Computed values

Within DFT (PBEsol), Co3Pd4Ni (Pmm2) is found to have a lattice constant a of 2.652 Å, a lattice constant b of 4.230 Å, a lattice constant c of 9.055 Å, a density of 10.81 g/cm³, a mean distance to the nearest neighbour of 2.563 Å and a shortest distance from Pd to its first shell of neighbours of 2.555 Å.
LaPdGa2Si (I4mm) was studied in DFT (PBEsol), where its energy of formation equals -0.8 eV/atom.
Within r²SCAN+D3(BJ), C5H10CdN4O4S2 (P212121) is found to have a lowest optical phonon at the zone centre (negative if imaginary) of 36.49 cm⁻¹.
ordered GeS0.4Se0.4Te0.2 (R3m) was studied in r2SCAN meta-GGA, where its mean electron mass equals 0.27 m_e.
Y2CrAlO6 (P4/mmm) was studied in HSE06 hybrid DFT (remark: not the ground state), where its volume equals 10 Å³/atom.
Within SevenNet-l3i5 (machine-learned potential), Co6Al (R-3) (at 1.5 GPa) is found to have a volume of 11 Å³/atom.
Within PET-OMAD-S (machine-learned potential), ordered Ga0.4Al0.6Sb (Cm) is found to have an energy of formation of -0.1 eV/atom.
Within r2SCAN meta-GGA, Ti6RhCu (Pmmm) is found to have a theoretical band gap of 0.0 eV.
Within r²SCAN+D3(BJ), SnHf2SSe5 (Cm) (remark: doubtful) is found to have a mean electron mass of 0.62 m_e.
Within SCAN, Fe5Ge (P-3m1) is found to have a net moment of 2.1 μB/atom.
Sn3Pb2Si3 (P3m1) (at 3 GPa) was studied in PET-OMAD-S (machine-learned potential), where its volume equals 28 Å³/atom.
Within PBEsol+D3(BJ), simple cubic Sn is found to have a bulk modulus of 61 GPa. As measured, Sn (β, I41/amd) has a bulk modulus of 58.2 GPa (293 K).
Sn2CrTe2F2 (P-4m2) (+1.5% biaxial strain in the (001) plane) was studied in HSE06 hybrid DFT (remark: not the ground state), where its theoretical band gap equals 0.0 eV.
Within PET-MAD-S 1.6 (machine-learned potential), Sc6BC (P2/m) (+1.6% biaxial strain in the (001) plane) is found to have an energy relative to the unstrained cell of 4.817 meV/atom and a mean in-plane stress, positive in tension of 2.288 GPa.
Hf3Pd2Pb3 (P-62m) was studied in TM (remark: doubtful: it includes the strain energy of another functional's geometry), where its energy of formation equals -0.3 eV/atom.
Within r2SCAN meta-GGA, SrTaNO2 (Pmc21) (+2% uniaxial strain along [010], other dimensions held) is found to have a median energy of the optical transitions of 6.468 eV, an energy relative to the unstrained cell of 4.257 meV/atom and a uniaxial stress, positive in tension of 5.233 GPa.
Within r2SCAN meta-GGA, Pt2Al (Pmma) is found to have a longest distance from Al to its first shell of neighbours of 2.992 Å.
Within SevenNet-l3i5 (machine-learned potential), MnNi3Al2 (P4/mmm) is found to have a volume of 12 Å³/atom.
Ba2AuSe2Br (R-3m) was studied in SCAN, where its mean electron mass equals 0.61 m_e.
Within AM05, Mn2Au10AlIn (I4/mmm) (no spin) (remark: doubtful: it includes the strain energy of another functional's geometry) is found to have an energy relative to the ferromagnetic start of 2007 meV per Mn atom.
NbCo3Te4 (P-43m) was studied in r2SCAN meta-GGA, where its density of states within about 0.2 eV of the Fermi level equals 0.689 states/eV per atom.
Within HSE06 hybrid DFT, Fe6CoPtNi4 (Amm2) is found to have a theoretical band gap of 0.0 eV.
BaCoO2 (Cmme) (-1.5% biaxial strain in the (010) plane) was studied in rigid-ion Morse (force field), where its energy relative to the unstrained cell equals 4.708 meV/atom and its mean in-plane stress, positive in tension equals -3.433 GPa.
Within r²SCAN+rVV10, Ni2CoAl4 (P4/mmm) is found to have a density of states within about 0.2 eV of the Fermi level of 0.307 states/eV per atom, a spin polarisation near the Fermi level of 6.87 % and a largest spin moment on one atom of 1.223 μB.
ordered In1.5Al0.5NSb (Cm) was studied in r2SCAN meta-GGA, where its volume equals 22 Å³/atom.
Ba4BiI5 (Immm) was studied in DFT (PBEsol), where its theoretical band gap equals 1.1 eV.
LiZrIrSn (F-43m) was studied in HSE06 hybrid DFT, where its elastic constant C44 equals 111.2 GPa, its Poisson's ratio (Hill average) equals 0.267, its longitudinal speed of sound in a polycrystal equals 5.144 km/s, its transverse speed of sound in a polycrystal equals 2.902 km/s and its elastic Debye temperature equals 376.4 K.
Within HSE06 hybrid DFT, Ti2RuNiBi2 (I-42d) (+1.6% biaxial strain in the (001) plane) is found to have a mean electron mass of 0.76 m_e.
Within PBEsol0, Ag2HgSnSTe3 (Cm) (remark: doubtful) is found to have a theoretical smallest direct gap of 0.926 eV.
CoRuAs2 (P21/m) (on the lattice of CoRuP2) was studied in r2SCAN meta-GGA, where its mean distance to the nearest neighbour equals 2.281 Å and its mean distance from the As site to its first shell of neighbours equals 2.410 Å.
Within PET-OMat-S (machine-learned potential), Pb3MgSnSe5 (R-3m) (R-3m order with 33% unlike pairs) is found to have an energy of formation of -0.6 eV/atom.
Within DFT (PBEsol), MgHfZrAg (P4mm) (remark: without LO-TO splitting) is found to have a top optical phonon of 229 cm-1.